InAl4P5 [R3m] by DFT-PBE -> lowest optical phonon at the zone centre (negative if imaginary) 53.41 cm⁻¹
Fe₄CoPtNi₂ intermetallic [P4/mmm, #123] by MACE-MPA-0 (machine-learned potential) -> lowest optical phonon at the zone centre (negative if imaginary) -87.25 cm⁻¹
2H-silver by DFT-PBE -> lowest optical phonon at the zone centre (negative if imaginary) 63.43 cm⁻¹
dihafnium sulfide [P6₃/mmc, #194], at 12 GPa by PET-MAD-S 1.6 (machine-learned potential) -> lowest optical phonon at the zone centre (negative if imaginary) 77.39 cm⁻¹
In₃Al₄As₃Sb₄ [R3m, #160] by PET-OMAD-S (machine-learned potential) -> lowest optical phonon at the zone centre (negative if imaginary) 22.77 cm⁻¹
wurtzite cadmium selenide, +3% uniaxial deformation along [11-20], cell otherwise fixed by DFT (LDA) -> lowest optical phonon at the zone centre (negative if imaginary) 33.87 cm⁻¹
ordered Zr₀.₇₅Ti₀.₂₅O₂ [P-43m, #215] by DFT-PBEsol -> lowest optical phonon at the zone centre (negative if imaginary) 143.0 cm⁻¹, mean electronic relative permittivity 5.862
ordered In₀.₅Ga₀.₅P₀.₅As₀.₅ [Pmm2, #25] by DFT (LDA) -> lowest optical phonon at the zone centre (negative if imaginary) 64.59 cm⁻¹
aluminum nitride by DFT (LDA) -> lowest optical phonon at the zone centre (negative if imaginary) 238.8 cm⁻¹
CaCdCl₄ (calcium cadmium chloride) [C2/m, #12] by PET-OMat-S+D3(BJ) (machine-learned potential) -> lowest optical phonon at the zone centre (negative if imaginary) 50.96 cm⁻¹
TaVSe₂ (tantalum vanadium selenide) [R-3m, #166] by SevenNet-l3i5 (machine-learned potential) (remark: doubtful: it relaxed to a cell whose proportions differ from the given one's by over 8%) -> lowest optical phonon at the zone centre (negative if imaginary) 35.96 cm⁻¹
ordered PbHf₀.₅Zr₀.₅O₃ [Pmm2, #25] by MACE-MPA-0 (machine-learned potential) -> lowest optical phonon at the zone centre (negative if imaginary) -58.05 cm⁻¹